Task: estimate the LAK on r2SCAN geometries result for an In atom (bonded to 5 O at 2.04 to 2.29 Å) in glassy InGaZnO4 (no defects, quench #1) (remark: such values missed their lab check, which had only other elements; a learned potential made the glass).
Answer: ¹¹⁵In C_Q 270 MHz

Q: What does B2GP-PLYP-D3(BJ)//ωB97X-D3(BJ) give for gaseous TaBr (name: tantalum monobromide) (remark: the singlet is spin-contaminated, so the true gap is probably about twice this; a ground state's spin is unsure; spin-contaminated)?
A: The E(singlet) − E(triplet) is 0.26 eV.

Q: What does PBEsol ΔSCF on HSE06 geometries give for a Hf atom (bonded to 5 O at 1.94 to 2.11 Å; 2.0 Å into the amorphous HfO2 from the interface) in a stack of HfO2 on In-terminated InAs(001) (remark: atoms' shifts narrowly missed their lab check; one small model of the interface; the frozen core made Hf's shifts 21% too large in test molecules)?
A: The ΔEB(Hf 4f) referenced to the average line position inside the a-HfO2 layer is -0.43 eV, the initial-state Hf 4f core-level shift with respect to the average line position inside the a-HfO2 is -0.43 eV and the final-state part of the Hf 4f CLS (vs. a-HfO2 interior mean) is 0.00 eV.

Q: What does transition-state theory with Eckart tunneling on ωB97M-V//ωB97X-D3(BJ) give for the gas-phase protolysis Ir(MeCp)(chd) + HI → Ir(chd)I + MeCpH (MeCpH: 1-methylcyclopentadiene, chd: 1,3-cyclohexadiene) (remark: this method missed its lab check on rates)?
A: The log10 per-collision reaction probability (HPL, 100 °C) is -16.5, the log10 per-collision reaction probability (HPL, 200 °C) is -14.0, the log10 per-collision reaction probability (HPL, 300 °C) is -12.3 and the log10 per-collision reaction probability (HPL, 400 °C) is -11.2.

Q: What does r2SCAN+rVV10 give for pristine AlN(10-10) after adsorption of 9.7 HBr/nm² (surface unit cell of 0.93 nm²) (remark: a rebuilt layer, which a real surface needn't reach)?
A: The vacuum level shift relative to the unmodified surface, referenced to the electrostatic potential deep in the slab is 2.79 eV.

Task: estimate the RPBE ΔSCF on r2SCAN+rVV10 geometries result for a Cl atom (in Cl3Ti; bonded to Ti; accepting an H bond from N; Cl-Ti 2.43 Å) of the adsorbed product of the step N-H* + TiCl4 → N-TiCl3* + HCl on TiN(111) with a complete NH monolayer at the would-be N positions (coverage 1.08 × 10¹⁴ cm⁻²) (remark: its lab check passed, but had no case like this; an idealized termination; the product may have lower forms).
Answer: Cl 2p3/2 core-level binding energy relative to EF (calibrated against one experimental peak) 197.50 eV

Task: estimate the optB88-vdW//rev-vdW-DF2 result for cleavage of Pt(PF3)4* into Pt(PF3)3* and PF3* on PtSi(011) terminated by Si (axis convention b < a < c) (remark: the same calculation in rev-vdW-DF2 missed its lab check; DFT didn't follow the whole path).
Answer: activation energy from the adsorbed reactant 0.42 eV and apparent activation energy relative to the gas-phase reactant -0.31 eV

Task: estimate the ωB97M-V//ωB97X-D3(BJ) result for gaseous C2HF3 (name: trifluoroethylene).
Answer: vertical ionization potential 10.34 eV and IE_ad 9.82 eV

Q: What does HSE06 (relaxed in HSE06) give for H_i in a-In-Ga-Zn-O (In:Ga:Zn = 1:4:1) (site-averaged) (remark: a learned potential made the glass; probably too shallow; leaves out levels buried in the valence band, so may be too shallow)?
A: The occupied Kohn-Sham level of H relative to the CBM, charge state -1 is -2.47 eV.

Q: What does r2SCAN + a Boltzmann size-effect model give for Ca2MgPd2 [Immm, #71] ((101)-oriented single crystal, current direction [11-1], completely diffuse boundary scattering at the surfaces) (remark: not checked against measurements; its bulk resistivity comes from a calculation that missed its lab check)?
A: The electrical resistivity as a 5 nm thin film at 295 K is 24.2 μΩ cm, the electrical resistivity as a 10 nm thin film at 295 K is 16.5 μΩ cm and the electrical resistivity as a 20 nm thin film at 295 K is 12.2 μΩ cm.

Task: estimate the r2SCAN+rVV10 result for a surface Ti atom (bonded to 5 O; 1.4 Å below the surface's top heavy atom; one of 6 alike) of clean rutile TiO2(110) surface.
Answer: d_min(Ti–O) 1.80 Å and longest Ti–O bond 1.94 Å

Q: What does ωB97X-D3(BJ) give for gaseous TaCl3⁺ (doublet, cation of: tantalum trichloride)?
A: The harmonic wavenumber of normal mode 1 of 6 in order of increasing frequency is 32 cm⁻¹, the harmonic wavenumber of normal mode 2 of 6 in order of increasing frequency is 104 cm⁻¹, the harmonic wavenumber of normal mode 3 of 6 in order of increasing frequency is 106 cm⁻¹, the harmonic wavenumber of normal mode 4 of 6 in order of increasing frequency is 458 cm⁻¹, the harmonic wavenumber of normal mode 5 of 6 in order of increasing frequency is 487 cm⁻¹ and the harmonic wavenumber of normal mode 6 of 6 in order of increasing frequency is 487 cm⁻¹.

Q: What does GGA-PBEsol give for phosphorus on the oxygen site in monoclinic hafnium dioxide (O site with CN = 3, charge q = +5, P off-site after optimization, akin to a close interstitial–vacancy pair)?
A: The P–Hf distance for the 3rd nearest Hf atom among the neighbors of P and of its initial site is 2.81 Å, the k_stretch(P–Hf) for the 3rd closest Hf to P among those adjacent to it or to its initial site is 5.8 eV/Å², the 5th shortest P···O contact distance among O atoms adjacent to P or to its initial position is 3.04 Å and the longitudinal spring constant between phosphorus and its 5th nearest oxygen atom among the neighbors of its relaxed and initial positions is 0.0 eV/Å².

Q: What does B3LYP-D4/C-PCM with no outer waters give for [Ni(C3H2O4)(OH)(H2O)3]⁻(aq) (octahedral, triplet, ligand bound by 2 carboxyl O; ligand, in any protonation state: malonate)?
A: The largest harmonic vibrational wave number ν̃ is 3832 cm⁻¹.

Q: What does RPBE give for the Pt adatom on Si-terminated I4/mmm Pt2Si(110) (ideal cut, lowest-energy termination) (remark: the same calculation in r2SCAN missed its lab check on pure metals' adatoms)?
A: The energy barrier to migration parallel to [-110] is 0.02 eV, the Ea of diffusion ∥ [-110], formation energy included, stoichiometric crystal at 300 °C is 0.60 eV, the diffusion barrier Em perpendicular to [-110] is 0.30 eV, the sum of formation and migration energies for diffusion across [-110], stoichiometric composition at 300 °C is 0.88 eV and the hopping barrier across [-110] measured from the deepest metastable state on the hop path is 0.15 eV.

Task: estimate the LDA on r2SCAN+rVV10 geometries result for a free-standing (010) film of 6 cation layers cut from monoclinic (P21/c) ZrO2 (with 2 NH3 taken up on each face per 27 Å² cell) (remark: not checked against measurements; sensitive to the arrangement of H).
Answer: magnitude of the vacuum-level offset between the two faces 0.01 eV

Task: estimate the r2SCAN+rVV10 on rescaled rev-vdW-DF2 geometries result for F_Mo in MoSi2(112) (tetragonal, Si-terminated, site depth 1.1 Å) (F displaced from the lattice site after relaxation) (remark: the same calculation in rev-vdW-DF2 missed its lab check on pure metals; metastable, as the impurity lies over 1 eV lower away from the site).
Answer: ΔE for host + HF(g) → host with F replacing one Mo + ½ H2(g) + Mo(s) 2.82 eV and segregation energy E_seg with respect to the same type of site at a depth of 5.0 Å (negative if this site is favoured) -1.69 eV

Q: What does r2SCAN+rVV10 give for NaCl-type Al0.67Sc0.33N with Ge on 12.5% of cation sites, compensated by 4.17% cation-site vacancies (0 GPa, Al24Sc16Ge6N48 quasirandom supercell, single configuration) (remark: not checked against measurements)?
A: The cell length a is 4.230 Å.

Q: What does a mean-field microkinetic model on RPBE//rev-vdW-DF2 (worse than guessing on published processes) give for thermal ALD of Ni2Si on Ni-terminated δ-Ni2Si(100) (axes b < a < c) from Ni(tmeda)Cl2, then SiH3N(CH3)2 (doses: 10 Pa for 2 s then 100 Pa for 10 s, with 5 s purges, tmeda: tetramethylethylenediamine) (remark: this model missed its lab check; growth from the precursor alone may be false; the model has no sink for the precursor's carbon, so any that stays limits growth; some by-products' volatility is assumed; the precursor may be bound too weakly, as this method favours another spin; saturation is unsure, as dense layers rebuild the surface; self-limited growth, off the film's composition; the amount may depend on the film's assumed reach)?
A: The net growth per cycle of nickel at a deposition temperature of 100 °C is 12 atoms/nm², the net growth per cycle of silicon at a deposition temperature of 100 °C is 14 atoms/nm², the net growth per cycle of nickel at a deposition temperature of 200 °C is 16 atoms/nm², the net growth per cycle of silicon at a deposition temperature of 200 °C is 20 atoms/nm², the net growth per cycle of nickel at a deposition temperature of 300 °C is 16 atoms/nm² and the net growth per cycle of silicon at a deposition temperature of 300 °C is 20 atoms/nm².

Q: What does HSE06 ΔSCF on r2SCAN+rVV10 geometries give for an N atom (in C6H18HfN3; bonded to 2 C and Hf, and to Ga of the surface; one of 2 alike) of the adsorbed product of the step Hf(NMe2)4 → Hf(NMe2)3* + NMe2* on pristine GaN(10-10) (coverage 1.01 × 10¹⁴ cm⁻²) (remark: its lab check passed, but had no case like this; the product may have lower forms)?
A: The N 1s binding energy (referenced to the vacuum level of the adsorbate-free surface, calibrated to one measured line) is 404.02 eV and the N 1s relative binding energy (substrate line set to zero) is 2.23 eV.

Q: What does r2SCAN on rescaled RPBE geometries give for diffusion of interstitial oxygen in nickel [Fm-3m, #225] (FM) (remark: the same calculation in RPBE missed its lab check on diffusivities; this functional tends to overestimate metals' moments)?
A: The 3D migration energy barrier Em without zero-point correction is 0.57 eV and the migration energy Em for three-dimensional diffusion including RPBE ZPE is 0.56 eV.

Task: estimate the r2SCAN-D4//ωB97X-D3(BJ) result for gaseous AsH2(NEtMe) (name: (ethylmethylamino)arsine) (remark: not checked against measurements; the ion is at best metastable).
Answer: IE_ad 7.39 eV, adiabatic electron affinity Eea -0.37 eV and VDE of the anion 0.83 eV

Q: What does r²SCAN give for lutetium-doped GaN, hexagonal BN-like polymorph with planarity enforced, 16.7% cation-site doping (in-plane cell vectors of the wurtzite phase's (0001) plane scaled by 0% biaxial strain, one special quasi-random Ga40Lu8N48 cell) (remark: not checked against measurements)?
A: The cell length a is 3.272 Å and the c-axis lattice constant is 5.116 Å.

Task: estimate the r2SCAN + harmonic transition-state theory result for P migration by the interstitial mechanism in Al3Sc [Pm-3m] (remark: not checked against measurements; most of the impurity would be trapped at vacancies, so a measured diffusivity would be lower).
Answer: common logarithm of the diffusion constant in m² s⁻¹ at 100 °C -31.9, common logarithm of the diffusion constant in m² s⁻¹ at 400 °C -20.6, common logarithm of the diffusion constant in m² s⁻¹ at 800 °C -15.4, diffusion activation energy Q (from the slope of the Arrhenius plot at 400 °C) 1.87 eV and log₁₀[D₀/(m² s⁻¹)] at 400 °C -6.6

Task: estimate the rev-vdW-DF2 result for O* + HCl* → Cl* + OH* on Ir(111) (remark: this method missed its lab check).
Answer: Ea relative to separately adsorbed reactants 0.05 eV

Q: What does r2SCAN ΔSCF on r2SCAN+rVV10 geometries give for a surface Ru atom (bonded to H and 9 Ru, and to N of the adsorbate; 0.1 Å above the adsorbate-free surface's top heavy atom) beside the adsorbed product of the step NH2* → NH* + H* (earlier: NH2 is adsorbed alone) on clean Ru(0001) surface (coverage 0.99 × 10¹⁴ cm⁻²) (remark: the product may have lower forms)?
A: The Ru 3d5/2 core-level binding energy relative to EF (calibrated against one experimental peak) is 279.93 eV, the Ru 3d5/2 relative binding energy (substrate line set to zero) is -0.06 eV, the Ru 3d5/2 BE shift from the substrate line (initial-state part only) is -0.01 eV and the relaxation contribution to the Ru 3d5/2 chemical shift with respect to the substrate peak is -0.05 eV.

Task: estimate the GGA-PBEsol result for a 180° ferroelectric domain wall lying in the (10-10) plane of wurtzite SiC (IDB*, zigzag orientation, biaxial strain ε = +2% in the plane normal to [0001]) (remark: not checked against measurements).
Answer: domain wall energy per unit area 427.9 mJ/m², barrier to domain-wall propagation by one step, whole wall moving together 844.2 mJ/m² and polarization change from one side of the DW to the other 365.3 μC/cm²

Task: estimate the scalar-relativistic r2SCAN result for an isolated pair of neutral Sb and W atoms (lowest electronic state found, the interaction energy over the bare nuclei's repulsion) (remark: not checked against measurements).
Answer: screening function at r = 0.9 Å 0.00758 and screening function at r = 1 Å 0.00536

Q: What does rev-vdW-DF2//r2SCAN+rVV10 give for AlMe2Cl adsorbed on bare Si(111), with adatoms and rest atoms (2×2) (coverage 0.65 per nm², intact) (remark: the same calculation in r2SCAN+rVV10 missed its lab check; partly dissociated, with a bond stretched by over 18%; counts from the monomer, though the vapour can be largely dimers; at best metastable, as a reacted form is lower in r2SCAN+rVV10)?
A: The adsorption energy (negative if bound) is -1.41 eV.

Task: estimate the r2SCAN+rVV10 result for the reaction O-H* + RuO4 → O-RuO3(OH)* on β-phase Si3N4(0001) covered by 6.0 OH and 6.0 NH per nm² (1.50 nm² surface unit cell) (remark: this method missed its lab check on barriers; the slab has a lower form).
Answer: activation energy from the adsorbed state 1.29 eV and saddle-point energy relative to the isolated reactants 0.80 eV

Task: estimate the PBEsol on HSE06 geometries result for a complex of a nitrogen monovacancy and aluminum on the silicon site in sinoite (disilicon dinitride oxide) (charge +1, spin 1/2, about C1 symmetry, nucleus: Si with 1 O at 1.59 Å and 2 N at 1.69 Å, 3.12 Å from the atom with the most spin) (remark: this charge is never the stable one; not fully relaxed).
Answer: Voronoi spin population of the atom 0.255 electrons

Task: estimate the r2SCAN-D4//ωB97X-D3(BJ) result for the gas-phase protolysis MoCp(CO)2(NO) + N2H4 → Mo(NH2NH)(CO)2(NO) + CpH (remark: the same calculation in ωB97M-V missed its lab check on activation energies; the saddle lies below the separated products).
Answer: Δ‡H at 298 K (singlet PES, referenced to separated reactants) 85.7 kJ mol⁻¹